Computed values

Calculations on ordered Hf0.5Zr0.5CoCuZn in P-4m2 with SevenNet-l3i5 (machine-learned potential) (remark: without LO-TO splitting) yield a maximum zone-center phonon frequency (no LO-TO splitting) of 201 1/cm.

Calculations on NaBeAs in P4/nmm with MS2 yield a theoretical lowest direct band-gap energy E_dir of 1.685 eV.

Calculations on ordered Mg0.25Cd0.75Se in C2/m (+1% [100] uniaxial strain) with HSE06 yield a theoretical lowest direct band-gap energy E_dir of 0.884 eV, a strain-induced change in total energy of 0.530 meV per atom and an axial stress under uniaxial loading (tensile positive) of 0.870 GPa.

With r2SCAN+D3(BJ), we obtain for Si2H6Cl5SeTa in Cmc2_1 a reciprocal of the direction-averaged inverse hole effective mass of 4.342 m_0.

With PBEsol, we obtain for NiAg2CuIn2 in P3m1 a cell volume per atom of 16.1 A^3/atom.

Calculations on zinc monoselenide in P4_2/mnm (+0.75% (100) biaxial strain) with PBEsol yield an electron band mass of 0.10 m_0. As measured, unstrained ZnSe (F-43m) has an electron mass of 0.16 m_e (zone-centre band edge, estimated for 0 K).

Calculations on Co3Ru4Cu5 in P3m1 with TM yield an average DOS within approximately ±0.4 eV of the Fermi level of 0.816 states/eV per atom, an electron spin polarization in an energy window around EF of -23.35 % and a largest atomic spin magnetic moment of 1.750 μB.

Calculations on Cd6SnSiNF in F-43m with r2SCAN+SOC (remark: doubtful) yield an average DOS within approximately ±0.2 eV of the Fermi level of 0.300 states/eV per atom.

Calculations on LiAg3 in Pm-3m with r2SCAN yield a mean Fermi velocity ⟨vF⟩ of 10.20 10⁵ m/s, a shear modulus (VRH average) of 26.19 GPa, a Hill-averaged Young's modulus of 70.49 GPa, an elastic stiffness coefficient c11 of 95.60 GPa, an elastic stiffness coefficient c12 of 66.55 GPa and an elastic stiffness coefficient c44 of 38.84 GPa.

Calculations on YLu2Au3 in P4/mmm with rev-vdW-DF2 yield a cell volume per atom of 21.9 A^3/atom.

With HSE06, we obtain for Ta4NbV3Fe4 in P2/m an average DOS within approximately ±0.4 eV of the Fermi level of 0.584 states/eV per atom.

Calculations on Mn4Co2PbSi in P-4m2 with HLE17 yield a total magnetic moment per atom of 2.09 Bohr magnetons per atom.

With r2SCAN, we obtain for Pb4SnS2Se3 in R-3m (+1% (0001) biaxial strain) a strain-induced change in total energy of 1.289 meV per atom and an average in-plane stress (tensile positive) of 0.766 GPa.

Calculations on In2AsSb2P5 in I-4m2 with r2SCAN yield an average DOS within approximately ±0.2 eV of the Fermi level of 0.317 states/eV per atom.

With PBEsol, we obtain for Pt2PdTeSe5 in Cm a shear modulus (VRH average) of 36.19 GPa, a Hill-averaged Young's modulus of 92.36 GPa, a ν_VRH of 0.276, a polycrystalline longitudinal elastic wave velocity vl of 3.567 km/s, a vt (polycrystal) of 1.984 km/s and a θD from elastic constants of 240.6 K.

Calculations on C7H5IO2 in P2_1 with HSE06+D3 yield a theoretical electronic band gap of 3.19 eV.

Calculations on PuPt in Pm-3m with PBEsol yield a B0 of 125 GPa.

Calculations on Pt2PbGa2 in P6_3/mmc with PBEsol yield a ΔEf of -0.45 eV atom⁻¹.

With SevenNet-0 (machine-learned potential), we obtain for Li2USe3 in C2/m a B0 of 37 GPa.

With PBEsol, we obtain for TiFe2Zn in P4/mmm (remark: doubtful) an elastic stiffness coefficient c12 of 130.7 GPa, an elastic stiffness coefficient c13 of 124.7 GPa, an elastic stiffness coefficient c33 of 291.4 GPa, an elastic stiffness coefficient c44 of 78.89 GPa, a largest atomic spin magnetic moment of 1.580 μB and a ν_VRH of 0.318.

Calculations on Ti4RuNiAl6 in Imm2 with r2SCAN yield an average DOS within approximately ±0.4 eV of the Fermi level of 0.640 states/eV per atom.

With r2SCAN+rVV10, we obtain for PbCd4S3Se2 in Imm2 a ΔEf of -0.69 eV atom⁻¹.

With PBEsol+DMFT, we obtain for LaFeCN in P4/nmm a maximum long-time d-shell magnetic moment in the paramagnetic phase of 0.241 μB, a largest instantaneous d-shell moment m_inst of 1.759 μB and a quasiparticle mass enhancement of 1.419.

Calculations on C8H18N2Te4 in C2/m (at a pressure of 0.5 GPa) with DD-RSH-CAM yield a theoretical lowest direct band-gap energy E_dir of 2.082 eV.

Calculations on ordered La4PtSeTe0.5S1.5 in C2/m (-2.25% (100) biaxial strain) with PET-OMAD-S (machine-learned potential) yield a cell volume per atom of 26.0 A^3/atom.

With GFN1-xTB (tight binding), we obtain for PbGe7 in P-4m2 an average DOS within approximately ±0.2 eV of the Fermi level of 0.066 states/eV per atom, a shear modulus (VRH average) of 26.17 GPa, a Hill-averaged Young's modulus of 69.16 GPa, an elastic stiffness coefficient c11 of 101.5 GPa, an elastic stiffness coefficient c12 of 39.82 GPa and an elastic stiffness coefficient c13 of 51.08 GPa.

With PBEsol, we obtain for MgSe2 in Pa-3 (using the MgTe2 cell parameters) (remark: without LO-TO splitting) a maximum zone-center phonon frequency (no LO-TO splitting) of 242 1/cm.

With BEEF-vdW, we obtain for Cr2Pt2AgAu3 in Fmmm an average DOS within approximately ±0.2 eV of the Fermi level of 0.614 states/eV per atom, an electron spin polarization in an energy window around EF of 73.25 % and a largest atomic spin magnetic moment of 3.683 μB.

With MACE-MPA-0 (machine-learned potential), we obtain for Sc4O in Cmce a ΔEf of -1.23 eV atom⁻¹.

With PBEsol, we obtain for ScIr2Al in Fm-3m an average DOS within approximately ±0.2 eV of the Fermi level of 0.071 states/eV per atom, a shear modulus (VRH average) of 115.9 GPa, a Hill-averaged Young's modulus of 294.6 GPa, an elastic stiffness coefficient c11 of 357.2 GPa, an elastic stiffness coefficient c12 of 142.2 GPa and an elastic stiffness coefficient c44 of 121.9 GPa.

Calculations on Mg2Y3 in P4/mmm (at a pressure of 4.5 GPa) with HSE06 yield a theoretical electronic band gap of 0.00 eV.

Calculations on Hf6CN2 in P-31m (-1% (10-10) biaxial strain) with PBEsol yield an average DOS within approximately ±0.2 eV of the Fermi level of 0.859 states/eV per atom, a strain-induced change in total energy of 3.818 meV per atom and an average in-plane stress (tensile positive) of -4.059 GPa.